DFT results

Crystal & System & Functional & Remark & Result \\
\hline
dimerized Si(100)-(2×1) with one terminal Si-H bond per dimer atom & etch step (*Si)2(*SiH)SiH + NF2(g) → (*Si)2(*SiH)Si• + NHF2(g) (NF2• taking H), 1.18 nm² cell & RPBE//r2SCAN+rVV10 & r2SCAN+rVV10 missed its lab check on barriers; semilocal DFT tends to lower or remove radicals' barriers & activation energy E_a with respect to the adsorbed reactant state 0.34 eV; relative TS energy (separated reactants = 0) 0.50 eV; reverse activation barrier with respect to the adsorbed final state 0.20 eV; overall barrier height (greatest energy of any state above any preceding one, desorption steps included) 0.50 eV \\
bare Si0.5Ge0.5(001)-2×1 surface & reaction SiH4(g) → SiH3* + H* (dissociative adsorption) at the two atoms of one dimer (bare Si and bare Si), 2.46 nm² cell & r2SCAN+rVV10 & this method missed its lab check on barriers; one random arrangement of the alloy & energy barrier measured from the adsorbed state 0.40 eV; saddle-point energy relative to the separated reactants -0.12 eV; reverse barrier 2.09 eV; overall activation energy, largest rise from any state to a later one 0.40 eV \\